Relaxed structures from a DFT study of W on Si's site near the interface of SiO2 on Si(001) (model 3)

They can include metastable forms and reference structures, such as a clean host or a free molecule. Learned potentials proposed many of the starting structures, and made any amorphous part.

A periodic cell (H6O69Si132W, charge -4), relaxed in r2SCAN:
208
Lattice="10.8886 0 0 0 10.8886 0 0.5359 0.1607 30.0152" pbc="T T T"
O 8.301 2.715 0.199
O 2.805 8.253 0.16
Si 7.113 1.567 0.563
Si 1.637 7.199 0.671
Si 3.987 9.319 0.678
Si 1.33 1.241 0.764
Si 9.406 3.763 0.813
Si 4.279 4.411 0.765
Si 7.423 7.415 0.819
Si 9.072 9.156 0.765
Si 5.562 2.831 1.938
Si 2.85 0.013 2.029
Si 8.18 0.039 2.017
Si 8.305 5.521 1.967
Si 2.789 5.631 2.042
Si 5.561 8.218 2.04
Si 10.915 8.279 1.988
Si 0.052 2.639 2.15
Si 4.21 1.447 3.328
Si 1.467 4.129 3.348
Si 6.889 4.181 3.348
Si 9.688 6.81 3.383
Si 4.216 6.87 3.437
Si 1.425 9.594 3.389
Si 6.834 9.624 3.429
Si 9.57 1.3 3.469
Si 2.84 2.773 4.705
Si 8.241 2.784 4.716
Si 2.817 8.239 4.736
Si 8.264 8.205 4.693
Si 5.507 0.097 4.77
Si 0.131 5.461 4.757
Si 5.556 5.481 4.771
Si 0.086 10.895 4.807
Si 1.462 1.414 6.096
Si 6.902 1.432 6.115
Si 4.189 4.118 6.108
Si 9.63 4.106 6.097
Si 1.491 6.839 6.104
Si 6.917 6.866 6.111
Si 9.607 9.525 6.124
Si 4.155 9.601 6.116
Si 8.28 5.478 7.444
Si 2.801 0.054 7.467
Si 5.546 2.773 7.468
Si 10.984 2.752 7.463
Si 2.841 5.482 7.468
Si 5.539 8.232 7.452
Si 10.99 8.175 7.452
Si 8.258 10.927 7.455
Si 4.18 1.41 8.806
Si 9.625 1.385 8.837
Si 1.475 4.104 8.815
Si 6.927 4.121 8.821
Si 9.649 6.812 8.817
Si 4.201 6.852 8.835
Si 1.448 9.55 8.812
Si 6.891 9.584 8.832
Si 8.268 8.18 10.116
Si 5.519 0.073 10.158
Si 2.847 2.758 10.164
Si 8.265 2.753 10.184
Si 11.008 5.446 10.155
Si 5.579 5.481 10.164
Si 2.816 8.21 10.166
Si 10.986 10.894 10.168
Si 1.496 1.368 11.497
Si 4.231 4.109 11.524
Si 9.659 4.1 11.535
Si 1.49 6.787 11.514
Si 6.949 6.832 11.526
Si 9.605 9.511 11.496
Si 4.161 9.612 11.513
Si 6.853 1.425 11.55
Si 11.04 2.719 12.816
Si 10.944 8.102 12.795
Si 5.556 8.239 12.766
Si 8.2 10.86 12.776
Si 2.9 5.464 12.855
Si 8.305 5.463 12.881
Si 2.825 10.94 12.911
Si 5.535 2.795 12.956
Si 9.596 1.315 14.04
Si 1.413 9.448 14.096
Si 1.564 4.049 14.176
Si 4.267 6.911 14.166
Si 6.861 9.535 14.209
Si 4.17 1.428 14.344
Si 6.96 4.163 14.31
Si 9.654 6.793 14.289
Si 10.855 10.74 15.339
Si 8.365 2.676 15.475
Si 11.097 5.386 15.519
Si 2.804 8.189 15.464
Si 5.746 5.76 15.588
Si 8.237 8.188 15.57
Si 5.558 10.909 15.614
Si 3.025 2.982 15.705
O 1.029 0.826 16.14
Si 10.097 3.649 16.718
Si 4.202 4.635 16.806
Si 1.783 6.563 16.809
Si 4.007 9.621 16.85
Si 9.366 9.744 16.836
Si 7.247 1.144 16.854
Si 0.798 2.013 17.209
O 2.315 2.608 17.208
Si 6.907 7.111 17.187
O 3.002 5.618 17.387
O 8.323 10.902 17.397
H 3.119 10.537 17.624
O 4.981 4.007 18.109
H 9.723 4.031 18.095
O 1.061 7.21 18.132
O 6.708 1.965 18.176
O 9.959 8.991 18.189
Si 5.397 8.511 18.325
O 11.201 1.295 18.59
Si 6.282 3.384 18.817
O 7.542 4.414 18.831
O 9.552 6.417 18.891
Si 10.601 7.665 18.872
Si 7.975 5.984 19.043
O 6.023 9.774 19.216
O 4.807 7.485 19.494
Si 10.925 1.214 20.165
O 5.842 3.109 20.343
O 11.042 8.08 20.381
O 9.34 1.136 20.549
O 4.704 0.752 20.723
O 7.738 6.218 20.658
Si 5.682 10.355 20.689
O 0.703 10.719 20.717
O 0.674 2.538 20.816
O 3.277 2.897 21.018
Si 4.617 7.62 21.097
Si 4.755 2.298 21.209
Si 10.946 9.368 21.348
O 7.057 10.832 21.371
O 1.641 4.892 21.527
O 3.107 7.169 21.458
O 4.929 9.164 21.507
O 9.368 9.635 21.622
Si 8.614 0.181 21.657
Si 1.834 3.27 21.656
O 5.594 6.666 21.954
Si 7.063 6.019 22.119
Si 2.449 6.012 22.375
O 6.981 4.471 22.608
O 5.253 2.448 22.745
O 0.823 9.081 22.733
O 8.778 0.832 23.107
O 3.615 5.205 23.148
O 1.667 2.727 23.162
O 7.847 6.821 23.28
O 1.534 6.688 23.509
Si 6.247 3.408 23.605
H 2.068 3.185 23.91
Si 0.748 8.025 23.955
O 10.129 7.581 24.206
O 7.269 2.474 24.415
Si 8.169 1.135 24.583
Si 8.676 7.08 24.649
O 5.401 4.241 24.704
Si 4.016 5.063 24.71
O 7.307 10.728 25.044
O 2.787 4.2 25.328
O 1.37 8.681 25.271
O 4.187 6.513 25.377
O 9.473 1.456 25.473
O 8.789 5.704 25.504
O 8.039 8.239 25.549
O 5.539 8.784 25.733
H 2.884 10.601 25.876
Si 7.029 9.427 26.011
O 0.808 2.694 26.19
Si 2.194 9.44 26.45
Si 4.635 7.649 26.462
Si 10.202 2.223 26.689
Si 2.055 3.6 26.657
O 9.448 3.617 27.038
Si 9.01 5.175 27.032
O 3.289 8.371 27.01
O 3.143 2.691 27.413
O 7.458 1.587 27.489
O 1.613 4.861 27.549
O 7.198 9.796 27.545
O 5.278 4.232 27.576
O 5.457 6.881 27.622
O 1.164 9.941 27.584
O 10.195 6.074 27.714
O 7.636 5.379 27.842
O 10.44 1.158 27.887
Si 6.071 5.497 28.223
Si 4.386 3.106 28.379
W 6.628 0.523 28.563
Si 0.59 5.562 28.591
Si 11.071 10.732 28.616
O 5.163 1.84 28.889
O 9.977 9.687 29.186
O 1.399 6.731 29.351
H 7.646 7.371 29.402
O 5.365 10.135 29.486
O 10.901 4.455 29.601
H 2.461 2.243 29.75
O 3.795 3.935 29.654
O 5.873 5.466 29.836
O 0.978 0.302 29.935

A periodic cell (H6O69Si132W, charge +2), relaxed in r2SCAN:
208
Lattice="10.8886 0 0 0 10.8886 0 0.5359 0.1607 30.0152" pbc="T T T"
O 8.204 2.795 0.047
O 2.871 8.199 0.163
Si 6.94 1.775 0.304
Si 4.355 4.26 0.628
Si 1.688 7.108 0.593
Si 1.292 1.236 0.693
Si 9.368 3.755 0.749
Si 9.212 8.973 0.749
Si 7.462 7.33 0.771
Si 3.951 9.278 0.793
O 7.432 0.402 0.995
Si 2.771 5.432 1.877
Si 2.789 0.01 2.034
Si 5.595 2.835 1.977
Si 8.312 5.473 1.969
Si 0.135 8.148 1.985
Si 5.616 8.133 2.024
Si 10.872 2.567 2.099
Si 8.338 10.587 2.183
Si 4.244 1.373 3.294
Si 1.442 4.03 3.282
Si 4.202 6.723 3.298
Si 6.967 4.118 3.372
Si 9.722 6.733 3.373
Si 1.437 9.526 3.388
Si 9.591 1.223 3.471
Si 6.851 9.442 3.532
Si 2.841 2.706 4.672
Si 8.272 2.694 4.743
Si 0.162 5.379 4.74
Si 5.549 5.412 4.735
Si 2.849 8.125 4.675
Si 8.308 8.066 4.764
Si 0.103 10.821 4.816
Si 5.531 10.908 4.768
Si 1.491 1.34 6.075
Si 6.913 1.357 6.115
Si 9.666 4.03 6.088
Si 4.191 4.051 6.075
Si 6.923 6.746 6.114
Si 1.513 6.768 6.074
Si 4.171 9.503 6.073
Si 9.632 9.455 6.136
Si 5.559 8.154 7.444
Si 0.134 2.684 7.466
Si 5.557 2.711 7.466
Si 2.861 5.421 7.464
Si 8.297 5.381 7.459
Si 0.139 8.106 7.459
Si 2.825 10.858 7.452
Si 8.281 10.863 7.469
Si 4.188 1.347 8.79
Si 9.651 1.331 8.832
Si 1.497 4.05 8.81
Si 6.934 4.053 8.828
Si 4.217 6.794 8.825
Si 9.661 6.75 8.802
Si 1.472 9.495 8.813
Si 6.905 9.519 8.818
Si 8.286 8.124 10.136
Si 2.868 2.704 10.187
Si 8.291 2.697 10.212
Si 5.596 5.432 10.19
Si 11.024 5.396 10.175
Si 2.844 8.159 10.191
Si 11.016 10.85 10.194
Si 5.542 10.904 10.169
Si 1.508 1.337 11.527
Si 4.238 4.075 11.545
Si 1.496 6.753 11.523
Si 6.957 6.795 11.546
Si 9.617 9.476 11.501
Si 4.185 9.568 11.534
Si 6.869 1.38 11.555
Si 9.668 4.069 11.557
Si 10.959 8.071 12.843
Si 5.579 8.207 12.838
Si 8.21 10.825 12.824
Si 11.059 2.692 12.887
Si 2.905 5.44 12.908
Si 8.322 5.438 12.944
Si 5.565 2.765 13
Si 2.85 10.91 12.964
Si 9.58 1.312 14.078
Si 1.425 9.425 14.135
Si 1.556 4.057 14.242
Si 4.271 6.884 14.221
Si 9.663 6.784 14.345
Si 6.883 9.52 14.271
Si 4.199 1.408 14.384
Si 6.963 4.155 14.364
Si 10.883 10.751 15.394
Si 2.812 8.175 15.543
Si 8.38 2.675 15.559
Si 11.104 5.391 15.62
Si 5.766 5.767 15.671
Si 8.272 8.198 15.652
Si 5.581 10.906 15.69
Si 3.06 2.98 15.765
O 1.07 0.904 16.062
Si 10.117 3.645 16.807
Si 7.263 1.151 16.949
Si 4.222 4.635 16.895
Si 1.792 6.568 16.925
Si 3.997 9.645 16.898
Si 9.409 9.765 16.927
Si 0.838 2.006 17.232
O 2.354 2.602 17.248
Si 6.918 7.147 17.259
O 3.014 5.609 17.448
O 8.345 10.907 17.448
H 3.084 10.578 17.616
O 6.747 1.993 18.246
O 5.014 4.002 18.163
H 9.733 4.011 18.181
O 1.083 7.222 18.233
O 10 9.005 18.249
Si 5.393 8.569 18.388
O 0.335 1.192 18.531
Si 6.324 3.413 18.897
O 7.569 4.461 18.869
O 9.564 6.446 18.947
Si 10.619 7.687 18.977
Si 7.99 6.024 19.118
O 6.009 9.856 19.225
O 4.789 7.549 19.529
Si 10.944 1.249 20.12
O 5.887 3.157 20.414
O 9.349 1.202 20.457
O 11.023 8.137 20.476
O 0.697 2.623 20.646
O 4.68 0.831 20.731
O 7.704 6.311 20.701
Si 5.67 10.447 20.706
O 0.714 10.789 20.747
O 3.285 3.004 20.981
Si 4.573 7.721 21.133
Si 4.735 2.371 21.228
O 1.636 4.995 21.387
Si 10.935 9.464 21.402
O 7.052 10.944 21.359
Si 1.81 3.374 21.537
O 3.044 7.322 21.468
O 4.934 9.254 21.528
Si 8.612 0.306 21.599
O 9.36 9.761 21.667
O 5.532 6.75 21.989
Si 7.007 6.13 22.156
Si 2.355 6.118 22.299
O 6.942 4.586 22.651
O 5.196 2.534 22.778
O 0.791 9.199 22.803
O 8.777 1.074 23.01
O 1.564 2.859 23.048
O 3.524 5.356 23.127
O 7.765 6.966 23.322
O 1.344 6.709 23.405
Si 6.171 3.527 23.608
H 2.006 3.314 23.771
Si 0.685 8.073 23.946
O 10.05 7.752 24.294
Si 8.118 1.283 24.453
O 7.198 2.61 24.46
O 5.301 4.36 24.699
Si 3.936 5.217 24.669
Si 8.607 7.207 24.672
O 7.232 10.846 24.84
O 2.69 4.358 25.29
O 1.409 8.599 25.276
O 4.143 6.654 25.392
O 9.309 1.479 25.529
O 8.715 5.819 25.519
O 7.941 8.358 25.62
O 5.447 9.007 25.742
Si 6.953 9.604 25.826
H 2.722 10.7 25.852
O 0.729 2.737 26.156
Si 4.572 7.814 26.439
Si 2.104 9.494 26.416
Si 1.984 3.66 26.555
Si 10.135 2.272 26.656
O 9.329 3.64 27.029
Si 8.937 5.221 27.003
O 3.27 8.541 27.069
O 3.127 2.723 27.247
O 7.155 10.29 27.348
O 5.076 4.578 27.389
O 1.006 9.945 27.522
O 5.603 1.989 27.621
O 1.593 4.834 27.581
O 5.489 7.141 27.614
O 10.135 6.071 27.729
O 7.551 5.404 27.822
O 10.323 1.214 27.89
Si 4.489 3.191 27.935
Si 6.004 5.701 28.137
W 6.23 0.528 28.487
Si 0.553 5.576 28.558
Si 10.978 10.766 28.566
O 9.874 9.761 29.224
O 1.385 6.763 29.283
H 7.684 7.296 29.355
O 4.343 3.317 29.531
O 10.915 4.485 29.624
O 5.318 10.298 29.613
H 2.449 2.299 29.737
O 5.748 5.512 29.738
O 0.973 0.3 29.851

A periodic cell (H6O69Si132W, charge +3, net moment 1 μB), relaxed in r2SCAN:
208
Lattice="10.8886 0 0 0 10.8886 0 0.5359 0.1607 30.0152" pbc="T T T"
O 8.212 2.791 0.046
O 2.875 8.19 0.16
Si 6.95 1.777 0.319
Si 4.361 4.246 0.615
Si 1.692 7.098 0.584
Si 1.298 1.226 0.685
Si 9.379 3.749 0.743
Si 9.22 8.958 0.734
Si 7.471 7.317 0.762
Si 3.959 9.261 0.789
O 7.449 0.392 0.976
Si 2.777 5.419 1.868
Si 5.602 2.826 1.975
Si 8.319 5.463 1.967
Si 0.14 8.137 1.98
Si 5.621 8.114 2.019
Si 2.799 10.887 2.026
Si 10.884 2.56 2.098
Si 8.348 10.572 2.168
Si 4.247 1.361 3.291
Si 1.45 4.023 3.278
Si 4.208 6.705 3.293
Si 6.974 4.11 3.368
Si 9.73 6.724 3.368
Si 1.446 9.515 3.378
Si 9.599 1.209 3.459
Si 6.856 9.432 3.519
Si 2.851 2.694 4.668
Si 8.28 2.678 4.737
Si 0.17 5.369 4.739
Si 5.56 5.399 4.736
Si 2.858 8.111 4.671
Si 8.317 8.061 4.758
Si 0.113 10.81 4.812
Si 5.538 10.895 4.764
Si 1.496 1.333 6.069
Si 6.919 1.346 6.108
Si 4.197 4.04 6.072
Si 9.669 4.021 6.079
Si 6.928 6.744 6.107
Si 1.519 6.76 6.07
Si 9.639 9.447 6.131
Si 4.176 9.493 6.067
Si 5.566 8.147 7.445
Si 0.14 2.673 7.465
Si 5.567 2.697 7.468
Si 2.871 5.409 7.463
Si 8.306 5.374 7.455
Si 0.149 8.097 7.461
Si 2.833 10.849 7.451
Si 8.289 10.852 7.469
Si 4.189 1.343 8.788
Si 9.65 1.329 8.827
Si 1.497 4.046 8.804
Si 6.935 4.053 8.822
Si 9.66 6.747 8.798
Si 4.218 6.791 8.821
Si 1.473 9.495 8.81
Si 6.905 9.517 8.815
Si 8.29 8.119 10.138
Si 2.874 2.7 10.189
Si 8.296 2.693 10.217
Si 5.6 5.428 10.193
Si 11.03 5.389 10.177
Si 2.848 8.154 10.193
Si 11.019 10.846 10.196
Si 5.548 10.898 10.178
Si 1.502 1.343 11.523
Si 4.233 4.08 11.544
Si 1.489 6.758 11.519
Si 6.953 6.799 11.545
Si 9.61 9.483 11.5
Si 4.178 9.571 11.535
Si 6.862 1.391 11.556
Si 9.661 4.075 11.558
Si 10.955 8.073 12.845
Si 5.579 8.207 12.845
Si 8.208 10.829 12.831
Si 11.062 2.693 12.897
Si 2.901 5.445 12.909
Si 5.561 2.771 13.008
Si 8.321 5.44 12.953
Si 2.847 10.913 12.967
Si 9.56 1.335 14.08
Si 1.409 9.44 14.132
Si 1.545 4.076 14.245
Si 4.255 6.895 14.223
Si 9.656 6.794 14.348
Si 6.871 9.531 14.277
Si 4.187 1.419 14.385
Si 6.951 4.168 14.369
Si 10.87 10.763 15.396
Si 2.801 8.19 15.549
Si 8.371 2.689 15.573
Si 11.093 5.4 15.632
Si 5.758 5.782 15.675
Si 8.26 8.204 15.657
Si 5.568 10.916 15.695
Si 3.051 2.991 15.771
O 1.055 0.92 16.054
Si 10.11 3.655 16.822
Si 4.21 4.651 16.909
Si 1.778 6.585 16.934
Si 3.984 9.658 16.903
Si 9.395 9.776 16.943
Si 7.246 1.163 16.958
Si 0.831 2.01 17.242
O 2.347 2.609 17.248
Si 6.909 7.155 17.27
O 3.002 5.625 17.449
O 8.328 10.916 17.448
H 3.068 10.589 17.62
O 6.731 2.007 18.248
O 5.006 4.017 18.168
H 9.727 4.021 18.197
O 1.073 7.241 18.236
O 9.992 9.02 18.257
Si 5.381 8.579 18.399
O 11.216 1.184 18.529
Si 6.314 3.426 18.908
O 7.56 4.474 18.863
O 9.556 6.461 18.943
Si 10.611 7.701 18.991
Si 7.987 6.031 19.132
O 5.997 9.869 19.222
O 4.779 7.554 19.529
Si 10.944 1.252 20.124
O 5.88 3.17 20.422
O 9.349 1.206 20.455
O 11.017 8.149 20.485
O 0.7 2.632 20.627
O 4.68 0.839 20.733
O 7.703 6.315 20.709
Si 5.668 10.455 20.712
O 0.718 10.796 20.752
O 3.283 3.009 20.988
Si 4.567 7.725 21.139
Si 4.731 2.377 21.239
O 1.634 5.003 21.378
Si 10.938 9.475 21.417
O 7.055 10.945 21.352
Si 1.804 3.382 21.533
O 3.038 7.329 21.469
O 4.934 9.257 21.527
Si 8.612 0.315 21.603
O 9.364 9.773 21.68
O 5.527 6.748 21.984
Si 7.001 6.131 22.165
Si 2.351 6.122 22.299
O 6.941 4.586 22.654
O 5.197 2.534 22.785
O 0.8 9.205 22.812
O 8.769 1.093 23.008
O 1.541 2.867 23.04
O 3.521 5.361 23.125
O 7.752 6.971 23.33
O 1.339 6.709 23.405
Si 6.171 3.53 23.617
H 1.987 3.312 23.767
Si 0.683 8.072 23.95
O 10.044 7.756 24.283
Si 8.116 1.288 24.456
O 7.195 2.614 24.474
O 5.299 4.367 24.7
Si 3.933 5.222 24.668
Si 8.606 7.208 24.672
O 7.236 10.846 24.836
O 2.69 4.36 25.288
O 1.402 8.586 25.288
O 4.145 6.66 25.391
O 9.311 1.476 25.529
O 8.72 5.818 25.516
O 7.946 8.356 25.627
O 5.454 9.015 25.76
Si 6.962 9.605 25.826
H 2.725 10.69 25.832
O 0.734 2.729 26.157
Si 4.576 7.815 26.442
Si 2.109 9.491 26.411
Si 1.989 3.654 26.55
Si 10.138 2.268 26.654
O 9.334 3.636 27.031
Si 8.942 5.217 26.998
O 3.274 8.543 27.073
O 3.134 2.715 27.239
O 7.185 10.299 27.347
O 5.084 4.571 27.386
O 1.022 9.956 27.524
O 5.612 1.977 27.606
O 1.603 4.822 27.585
O 5.488 7.136 27.619
O 10.14 6.066 27.728
O 7.557 5.402 27.822
O 10.319 1.212 27.894
Si 4.498 3.182 27.922
Si 6.009 5.696 28.131
W 6.228 0.514 28.479
Si 0.559 5.571 28.551
Si 10.981 10.764 28.561
O 9.882 9.746 29.214
O 1.39 6.759 29.278
H 7.689 7.282 29.347
O 4.361 3.296 29.523
O 10.926 4.486 29.627
O 5.323 10.285 29.603
H 2.459 2.284 29.726
O 5.754 5.502 29.736
O 0.961 0.295 29.86

A periodic cell (H6O69Si132W, charge +1, net moment 1 μB), relaxed in r2SCAN:
208
Lattice="10.8886 0 0 0 10.8886 0 0.5359 0.1607 30.0152" pbc="T T T"
O 8.195 2.805 0.049
O 2.863 8.199 0.165
Si 6.934 1.794 0.346
Si 4.355 4.253 0.636
Si 1.682 7.106 0.607
Si 1.293 1.249 0.707
Si 9.36 3.764 0.762
Si 7.458 7.34 0.78
Si 9.212 8.975 0.759
Si 3.94 9.269 0.82
O 7.438 0.401 0.981
Si 2.765 5.425 1.877
Si 2.783 0.011 2.04
Si 5.589 2.837 2.001
Si 8.306 5.481 1.975
Si 0.131 8.146 1.995
Si 5.605 8.13 2.035
Si 10.857 2.566 2.107
Si 8.33 10.585 2.188
Si 4.23 1.37 3.316
Si 1.431 4.029 3.292
Si 4.193 6.716 3.312
Si 6.965 4.128 3.389
Si 9.713 6.738 3.387
Si 1.429 9.528 3.399
Si 9.575 1.222 3.481
Si 6.84 9.448 3.538
Si 2.831 2.707 4.678
Si 0.152 5.381 4.745
Si 5.537 5.411 4.744
Si 2.84 8.125 4.677
Si 8.264 2.695 4.751
Si 8.297 8.074 4.767
Si 0.093 10.822 4.82
Si 5.524 10.908 4.778
Si 1.479 1.343 6.085
Si 6.903 1.362 6.127
Si 9.657 4.032 6.1
Si 4.18 4.05 6.089
Si 1.504 6.772 6.083
Si 6.914 6.752 6.121
Si 4.161 9.501 6.083
Si 9.621 9.459 6.145
Si 5.551 8.157 7.447
Si 5.543 2.714 7.468
Si 11.015 2.686 7.468
Si 2.85 5.425 7.464
Si 8.287 5.387 7.457
Si 11.016 8.111 7.459
Si 2.815 10.86 7.451
Si 8.272 10.868 7.471
Si 4.18 1.344 8.796
Si 9.644 1.332 8.84
Si 1.49 4.052 8.817
Si 6.927 4.054 8.833
Si 4.21 6.794 8.832
Si 9.654 6.752 8.807
Si 1.464 9.496 8.818
Si 6.898 9.52 8.824
Si 8.279 8.127 10.131
Si 2.86 2.705 10.181
Si 8.282 2.701 10.205
Si 5.588 5.434 10.186
Si 11.016 5.4 10.168
Si 2.837 8.162 10.187
Si 5.532 10.906 10.165
Si 11.008 10.853 10.191
Si 1.507 1.334 11.531
Si 4.236 4.071 11.546
Si 1.493 6.752 11.523
Si 6.954 6.794 11.546
Si 9.614 9.473 11.503
Si 4.182 9.566 11.537
Si 6.868 1.374 11.554
Si 9.666 4.066 11.557
Si 10.957 8.07 12.836
Si 5.576 8.207 12.828
Si 8.207 10.826 12.816
Si 11.053 2.695 12.874
Si 2.903 5.439 12.899
Si 8.319 5.438 12.932
Si 5.563 2.762 12.99
Si 2.846 10.909 12.959
Si 9.588 1.3 14.075
Si 1.427 9.417 14.135
Si 1.559 4.049 14.237
Si 4.274 6.879 14.215
Si 9.664 6.78 14.338
Si 6.884 9.514 14.264
Si 4.204 1.402 14.382
Si 6.965 4.149 14.356
Si 10.888 10.747 15.387
Si 8.379 2.669 15.544
Si 2.814 8.168 15.533
Si 11.105 5.389 15.606
Si 8.275 8.196 15.642
Si 5.767 5.758 15.66
Si 5.584 10.902 15.682
Si 3.062 2.977 15.752
O 1.08 0.887 16.071
Si 10.118 3.639 16.789
Si 7.268 1.146 16.938
Si 4.223 4.629 16.879
Si 1.795 6.56 16.912
Si 4 9.637 16.892
Si 9.413 9.761 16.912
Si 0.843 2.007 17.219
O 2.357 2.602 17.242
Si 6.919 7.143 17.247
O 3.016 5.601 17.444
O 8.352 10.904 17.445
H 3.09 10.567 17.618
O 6.753 1.987 18.242
O 5.015 3.997 18.154
H 9.733 4.002 18.166
O 1.086 7.212 18.226
O 10 9.001 18.242
Si 5.397 8.561 18.375
O 0.344 1.208 18.534
Si 6.326 3.409 18.883
O 7.571 4.458 18.871
O 9.567 6.441 18.95
Si 10.622 7.682 18.962
Si 7.989 6.024 19.104
O 6.016 9.846 19.225
O 4.796 7.546 19.53
Si 10.945 1.253 20.115
O 5.887 3.156 20.404
O 9.349 1.204 20.453
O 11.027 8.135 20.465
O 4.681 0.827 20.725
O 0.693 2.62 20.669
O 7.702 6.312 20.693
Si 5.673 10.444 20.697
O 0.711 10.79 20.744
O 3.285 2.998 20.985
Si 4.58 7.722 21.129
Si 4.74 2.368 21.218
O 1.644 4.994 21.388
Si 10.932 9.461 21.387
O 7.05 10.947 21.358
Si 1.814 3.373 21.543
O 3.05 7.324 21.472
O 4.937 9.255 21.528
Si 8.612 0.304 21.589
O 9.356 9.757 21.653
O 5.536 6.754 21.995
Si 7.013 6.133 22.147
Si 2.359 6.12 22.299
O 6.945 4.59 22.648
O 5.202 2.533 22.77
O 0.782 9.198 22.793
O 8.783 1.067 23.005
O 1.574 2.871 23.061
O 3.524 5.361 23.134
O 7.776 6.966 23.315
O 1.34 6.71 23.399
Si 6.175 3.527 23.6
H 2.019 3.333 23.778
Si 0.685 8.076 23.94
O 10.054 7.756 24.306
Si 8.125 1.283 24.447
O 7.205 2.61 24.45
O 5.303 4.355 24.694
Si 3.943 5.221 24.674
Si 8.607 7.21 24.671
O 7.24 10.848 24.838
O 2.696 4.372 25.303
O 1.424 8.605 25.26
O 4.164 6.66 25.391
O 9.323 1.487 25.515
O 8.713 5.821 25.517
O 7.938 8.36 25.616
O 5.452 9.022 25.767
Si 6.961 9.615 25.839
H 2.736 10.697 25.858
O 0.74 2.741 26.165
Si 4.581 7.817 26.449
Si 2.107 9.492 26.414
Si 1.997 3.662 26.569
Si 10.141 2.273 26.653
O 9.33 3.64 27.02
Si 8.943 5.222 27.002
O 3.267 8.533 27.069
O 3.147 2.722 27.243
O 7.186 10.309 27.347
O 5.092 4.577 27.387
O 0.998 9.945 27.505
O 5.624 1.984 27.611
O 1.606 4.827 27.602
O 5.493 7.139 27.622
O 10.15 6.068 27.714
O 7.561 5.41 27.825
O 10.317 1.21 27.881
Si 4.514 3.184 27.931
Si 6.012 5.699 28.146
W 6.221 0.511 28.502
Si 0.555 5.575 28.568
Si 10.986 10.77 28.565
O 9.89 9.768 29.233
O 1.381 6.767 29.288
H 7.676 7.308 29.362
O 4.369 3.305 29.526
O 10.901 4.487 29.624
O 5.319 10.29 29.622
O 5.753 5.505 29.743
O 1.008 0.32 29.819
H 2.458 2.336 29.778
